Calculated properties

DFT-LDA predicts that Co at the Ni position in Y2NiAl4Si2 in No. 12 (1 in 4) has a density of states within about 0.4 eV of the Fermi energy of 0.325 states/eV per atom.